AlN (space group F-43m), +2% biaxial strain in the (111) plane; PW91; mean electron mass 0.38 electron masses
ordered WSe0.25S1.75 (space group Cm), -3% biaxial strain in the (100) plane, other dimensions held; r2SCAN+rVV10 (remark: doubtful); mean electron mass 0.44 electron masses
HfZr2SnS8 (space group I-4); PBE; mean electron mass 0.53 electron masses
ScAlNb2O8 (space group Cm), on the lattice of LuAlNb2O8; r²SCAN; mean electron mass 1.24 electron masses
ordered Zr0.5Ti0.5O2 (space group Pmn2_1), -1% biaxial strain in the (001) plane; LDA; mean electron mass 0.93 electron masses
Cd6S5Se (space group P3m1), +1.6% biaxial strain in the (10-10) plane; GLLB-SC; mean electron mass 0.16 electron masses
cubic perovskite SrZrO3; PBEsol; mean electron mass 0.48 electron masses
ordered Sn0.5Ge0.5Se0.25Te0.75 (space group Cm), -1.6% uniaxial strain along [001]; AM05; mean electron mass 0.28 electron masses
AlB4N5 (space group Fmm2); LDA; mean electron mass 0.76 electron masses
MgP2SnS6, two-dimensional crystal, +0.8% biaxial strain in its plane; r²SCAN; mean electron mass 0.68 electron masses
CaCo2S4 (space group Fd-3m); WC; mean electron mass 0.58 electron masses
ordered MoSe0.25S1.75 (space group Cm); LDA (remark: doubtful); mean electron mass 0.55 electron masses
α-Si3N4 (space group P31c), -1.5% uniaxial strain along [0001], other dimensions held; PW91; mean electron mass 0.66 electron masses [expt.: Si3N4 (amorphous): electron mass 0.5 m_e (film, approximate value)]
ScB6N7 (space group Fmm2); LDA; mean electron mass 0.67 electron masses
ScIn2GaO6 (space group R3); r²SCAN; mean electron mass 0.30 electron masses
V2O5 (space group Cm), on the lattice of Ta2O5; PBE (remark: doubtful); mean electron mass 4.12 electron masses
HgZn2S3 (space group P6_3mc); PBE+D3; mean electron mass 0.13 electron masses
ordered Ti1.5Hf1.5N4 (space group Imm2); r²SCAN; mean electron mass 0.40 electron masses
defect chalcopyrite ZnGa2S4 (space group I-4), -1% uniaxial strain along [100]; PBEsol; mean electron mass 0.22 electron masses
CsSrI3 (space group Cm); rSCAN; mean electron mass 0.35 electron masses
HfSi2C3 (space group P3m1); LDA (remark: doubtful); mean electron mass 0.66 electron masses
ordered CuIn0.5Ga0.5O2 (space group Pmma), +4.5% uniaxial strain along [001]; PBE (remark: doubtful: the gap is so narrow that the bands may be inverted); mean electron mass 0.46 electron masses
AuSbSSe (space group R3m), at 4 GPa; PBEsol (remark: doubtful: the gap is so narrow that the bands may be inverted); mean electron mass 0.23 electron masses
3C-SiC (space group F-43m), +0.75% uniaxial strain along [110]; WC (remark: doubtful: the result may have an error that comes from the set-up or the analysis); mean electron mass 0.30 electron masses [expt.: unstrained SiC (zincblende, F-43m): electron mass 0.31 m_e]
SbFeO3 (space group R3m), -1.5% uniaxial strain along [0001]; r²SCAN; mean electron mass 2.61 electron masses
K2TeBr6 (space group Fm-3m), at 2 GPa; LDA; mean electron mass 0.26 electron masses
SnPtS4 (space group P2/m); PBE; mean electron mass 0.48 electron masses
ordered Ge0.25Si0.75O2 (space group Immm), +3% shear strain between [010] and [001]; AM05; mean electron mass 0.40 electron masses
rock-salt CsCl (space group Fm-3m); PBEsol; mean electron mass 0.40 electron masses
ordered Sc0.25Ga0.5Al0.25N (space group P-42m); PBEsol; mean electron mass 0.27 electron masses
Pb2TiSnO6 (space group P4/mmm); mBJ; mean electron mass 0.36 electron masses
AlB3N4 (space group Imm2), at 1.5 GPa; PBE+D3(BJ) (remark: doubtful); mean electron mass 0.86 electron masses